First-principles data

[r²SCAN] SrMg2Pt (R3m): lattice constant a = 4.635 Å, lattice constant c = 16.99 Å, density = 5.223 g/cm³, mean distance to the nearest neighbour = 2.836 Å
[r²SCAN] Al3PAsSb (C2221, no. 20): lattice constant a = 5.785 Å, lattice constant b = 17.25 Å, lattice constant c = 5.774 Å, density = 3.558 g/cm³, mean distance to the nearest neighbour = 2.447 Å